First-principles data

DD-PBE0 on HSE06 geometries gives an indium vacancy in c-In₂O₃ (charge +1, spin 1, on the In site with 6 O at a mean 2.19 Å, about C1 symmetry, nucleus: In with 5 O at 2.10 to 2.19 Å, 4.58 Å from the atom with the most spin, mean of 2 alike) (remark: a lower, rearranged state exists; the state is in doubt; the isotropic part lacks core polarization) an isotropic ¹¹⁵In hyperfine coupling a of -14.4 MHz and an axial ¹¹⁵In hyperfine coupling b (A∥ = a + 2b) of 0.36 MHz.
HSE06 predicts that interstitial hydrogen close to the interface of SiO₂ with the (001) face of silicon (model 2) (depth of 5.3 Å in amorphous SiO₂ from interface 1, 1 O neighbor(s) in charge state +1, 1 Si neighbor(s) in charge state -1) (remark: one site in one model; one charge is only metastable; this method missed its lab check) has a transition level above valence band of Si (+1/0) of 1.43 eV, a transition level below conduction band of Si (+1/0) of -0.30 eV, a transition level above valence band of amorphous SiO2 (+1/0) of 5.19 eV and a transition level below conduction band of amorphous SiO2 (+1/0) of 2.28 eV.
harmonic transition-state theory on r2SCAN+rVV10//rev-vdW-DF2 gives the loss of one H atom from adsorbed SiH₄ to the Ru(0001) surface, leaving SiH₃* and H*, at a silicon precoverage of 11.8 atoms per nm² (1.02 nm² surface supercell) (remark: the same calculation in rev-vdW-DF2 missed its lab check on clean surfaces' barriers; an adsorbed state may be short-lived; the layer has a lower arrangement that the search missed) a log10 of the forward rate constant in s⁻¹ (200 °C) of 10.5, a log10 of the forward rate constant in s⁻¹ (300 °C) of 10.6 and a log10 of the forward rate constant in s⁻¹ (400 °C) of 10.8.
HSE06 predicts that a Si dangling bond (backed by two Ge and one Si) near the interface of HfO2/SiO2 on Si0.75Ge0.25(001) strained to Si (0.6 Å into the Si0.75Ge0.25 from interface 4, the lower (001) face of Si0.75Ge0.25 against SiO2, total charge 0, reaction: Si• + H2 → Si-H + H) (remark: one path at one site in one model; the released atom ends up bonded, not free; an end point may not be fully relaxed; more than one step, with one saddle converged; this method missed its lab check) has a forward barrier of 1.03 eV.
HSE06-D3(BJ)//r2SCAN+rVV10 predicts that the reaction Cl* + H* → HCl(g) (recombinative desorption) at neighbouring atoms of two dimers in one row (Ge-Cl and Ge-H) on otherwise H-covered Ge(001)-2×1, with one B atom as the first atom's partner in its dimer (no H on B, 2.56 nm² cell) (remark: r2SCAN+rVV10 missed its lab check on barriers; no saddle was found) has an activation barrier of 2.27 eV.
r2SCAN+rVV10 gives the reaction Si-CH3 + HBr → Si-Br + CH4 of one molecule with one Si-CH3 bond in organosilicate glass (SiCOH) with CH3/Si = 2/3 (Si₂₇C₁₈O₄₅H₅₄ model) (site selected as typical, Si–C distance 1.84 Å, first shell of 3 O and 1 C for the attacked Si, 3 H and 1 Si for the leaving C, Si–C–neighbor angles 110°, 112°, 112°) (remark: barely checked against measurements; the glass is a bond-switching model; probably about 0.2 eV too low, to judge by coupled cluster on molecules) a transition-state energy (relative to the free gas and the empty glass) of 1.39 eV and an activation barrier (from the molecule's lowest state beside the bond) of 1.78 eV.
r2SCAN-D4//ωB97X-D3(BJ) predicts that the gas-phase DEA reaction NbOCl₃ + e⁻ → NbOCl₂⁻ + Cl (remark: not checked against measurements; a ground state's spin is unsure) has a thermochemical threshold energy at 0 K of 2.59 eV.
LAK on r2SCAN geometries predicts that an O atom (bonded to 2 In and 2 Zn; 3.37 Å from the defect) at interstitial H (charge -1; as H on metal; nearest metals In at 2.0 Å, In at 2.0 Å, Zn at 2.8 Å, In at 2.9 Å and In at 3.8 Å) in amorphous In-Zn oxide (In:Zn = 1:1) (remark: such values missed their lab check; a learned potential made the glass; usually not the lowest form at this charge) has a quadrupole coupling C_Q of ¹⁷O of -2.67 MHz.
a collision-limit estimate on CCSD(T)//PBE0-D3(BJ) with Lindemann falloff gives the gas-phase reaction Al(CH3)F2 → Al(CH3)F + F (remark: not checked against measurements) a log10 of an upper bound on the rate constant in s⁻¹ (300 °C, in 100 Pa of N2) of -43.2.
r2SCAN+rVV10 predicts that the reaction O-H* + Hf(MeCp)2Me2 → O-Hf(MeCp)Me2* + MeCpH (Hf(MeCp)2Me2 = dimethylbis(methylcyclopentadienyl)hafnium) at a full inhibitor layer of bis(dimethylamino)dimethylsilane (bound by SiMe2(NMe2)2 + H* → SiC4H12N* + C2H7N; 1.7 per nm²), less one molecule per cell, on non-crystalline HfO₂ with 6.7 surface OH groups per square nanometer (1.19 nm² surface unit cell) (remark: an unconfirmed saddle; one patch of a glass that a learned potential made) has a reacting H-C distance at the transition state of 1.38 Å, a reacting Hf-O distance at the transition state of 2.02 Å, a reacting O-H distance at the transition state of 1.27 Å, a reacting Hf-C distance at the transition state (shortest of 5) of 2.86 Å and a reacting Hf-C distance at the transition state (longest of 5) of 3.82 Å.
transition-state theory on CCSD(T)//PBE0-D3(BJ) predicts that the gas-phase reaction VCl4 + NH3 → VCl3(NH2) + HCl (remark: not checked against measurements; the barrier from the reactants' complex may be much higher) has a log10 of the rate per molecule in s⁻¹ under 100 Pa of the co-reactant (200 °C) of -5.0, a log10 of the rate per molecule in s⁻¹ under 100 Pa of the co-reactant (300 °C) of -3.6 and a log10 of the rate per molecule in s⁻¹ under 100 Pa of the co-reactant (400 °C) of -2.6.
DD-PBE0 on HSE06 geometries predicts that Se on O's site in wurtzite ZnO in P63mc (charge +1, spin 1/2, about C1 symmetry) has a net spin on all the O atoms of 0.36 electrons, a net spin on all the Se atoms of 0.52 electrons and a net spin on all the Zn atoms of 0.11 electrons.